DFT results

Calculations on TaWGe (No. 189) with DFT-HSE06 yield a density of states within about 0.2 eV of the Fermi level of 0.231 states/eV per atom.
With PET-OMat-S (machine-learned potential), we obtain for Ti4Ru5Al (No. 123) a lowest optical phonon at the zone centre (negative if imaginary) of 69.42 cm⁻¹.